{"formula": "wurtzite GaN", "sg": "P63mc", "case": "Be on Ga's site next to Mg on Ga's site, charge -1, spin 1/2, about C1 symmetry, nucleus: N with 1 Be at 1.83 Å, 2 Ga at 1.96 to 1.97 Å and 1 Mg at 2.21 Å, with the most spin", "xc": "DD-PBE0 on HSE06 geometries", "isotropic ¹⁴N hfcc [MHz]": 19.6, "¹⁴N anisotropic hyperfine constant b (A∥ = a + 2b) [MHz]": 30.2, "¹⁴N quadrupole coupling constant e²qQ/h [MHz]": 3.93, "N↑ − N↓ in the atom's Voronoi cell [electrons]": 0.642}
{"formula": "AlN", "case": "Li_Al-O_N, charge 0, spin 1/2, about Cs symmetry, nucleus: N with 3 Al at 1.82 to 1.85 Å and 1 Li at 1.92 Å, 3.31 Å from the atom with the most spin, mean of 2 alike", "xc": "HSE06", "isotropic ¹⁴N hfcc [MHz]": 3.63, "¹⁴N anisotropic hyperfine constant b (A∥ = a + 2b) [MHz]": 2.31, "N↑ − N↓ in the atom's Voronoi cell [electrons]": 0.043, "site-projected net spin of s character (PAW sphere) [electrons]": 0.002, "p-orbital spin population in the atom's PAW sphere [electrons]": 0.030}
{"formula": "β-Si3N4", "case": "Pd_Si center, charge -1, spin 3/2, about Cs symmetry, nucleus: N with 3 Si at 1.72 to 1.73 Å, 4.49 Å from the atom with the most spin", "xc": "DD-PBE0 on HSE06 geometries", "remark": "the ground state is unsure", "isotropic ¹⁴N hfcc [MHz]": 1.63, "¹⁴N anisotropic hyperfine constant b (A∥ = a + 2b) [MHz]": 0.45, "¹⁴N quadrupole coupling constant e²qQ/h [MHz]": -2.26, "N↑ − N↓ in the atom's Voronoi cell [electrons]": 0.023}
{"formula": "monoclinic ZrO2", "case": "N_O-Sc_Zr, charge +1, spin 1/2, on the O site with 3 Zr at a mean 2.09 Å, about C1 symmetry, nucleus: N with 1 O at 1.38 Å, 1 Sc at 2.13 Å and 1 Zr at 2.25 Å, part of the defect and with the most spin", "xc": "DD-PBE0 on HSE06 geometries", "isotropic ¹⁴N hfcc [MHz]": 29.5, "¹⁴N anisotropic hyperfine constant b (A∥ = a + 2b) [MHz]": 39.6, "¹⁴N quadrupole coupling constant e²qQ/h [MHz]": -7.17, "N↑ − N↓ in the atom's Voronoi cell [electrons]": 0.777}
{"formula": "BN", "sg": "F-43m", "case": "Be_B-V_N, charge -1, spin 1/2, about Cs symmetry, nucleus: N with 4 B at 1.54 to 1.57 Å, 4.08 Å from the atom with the most spin, mean of 2 alike", "xc": "r²SCAN on HSE06 geometries", "remark": "in a test radical the isotropic part was over 25% off the all-electron value", "isotropic ¹⁴N hfcc [MHz]": 11.3, "¹⁴N anisotropic hyperfine constant b (A∥ = a + 2b) [MHz]": 1.14}
{"formula": "theta-Al2O3", "case": "N_O-H_i, charge +1, spin 1/2, on the O site with 3 Al at a mean 1.79 Å, about C1 symmetry, nucleus: N with 3 Al at 1.82 to 1.91 Å, part of the defect and with the most spin", "xc": "HSE06", "remark": "this charge is never the stable one", "isotropic ¹⁴N hfcc [MHz]": 24.4, "¹⁴N anisotropic hyperfine constant b (A∥ = a + 2b) [MHz]": 39.9, "¹⁴N quadrupole coupling constant e²qQ/h [MHz]": 5.56, "asymmetry parameter of the electric-field-gradient (EFG) tensor": 0.13, "N↑ − N↓ in the atom's Voronoi cell [electrons]": 0.853, "site-projected net spin of s character (PAW sphere) [electrons]": 0.020}
{"formula": "HfZrO4", "sg": "Pc", "case": "Ga_Hf-N_O, polar orthorhombic phase, Hf and Zr in alternate (001) planes, charge -1, spin 1/2, on the O site with 2 Hf and 1 Zr at a mean 2.11 Å, about C1 symmetry, nucleus: N with 1 Ga at 1.95 Å, 1 Hf at 2.22 Å and 1 Zr at 2.25 Å, part of the defect and with the most spin", "xc": "DD-PBE0 on HSE06 geometries", "remark": "this charge is never the stable one", "isotropic ¹⁴N hfcc [MHz]": 23.1, "¹⁴N anisotropic hyperfine constant b (A∥ = a + 2b) [MHz]": 38.2, "¹⁴N quadrupole coupling constant e²qQ/h [MHz]": 5.32, "N↑ − N↓ in the atom's Voronoi cell [electrons]": 0.868}
{"formula": "sinoite (Si2N2O)", "case": "C_N-N_O, charge -1, spin 1/2, about C1 symmetry, nucleus: N with 3 Si at 1.72 to 1.73 Å, 2.87 Å from the atom with the most spin", "xc": "PBEsol on HSE06 geometries", "isotropic ¹⁴N hfcc [MHz]": 5.04, "¹⁴N anisotropic hyperfine constant b (A∥ = a + 2b) [MHz]": 1.15, "¹⁴N quadrupole coupling constant e²qQ/h [MHz]": -2.07, "N↑ − N↓ in the atom's Voronoi cell [electrons]": 0.022}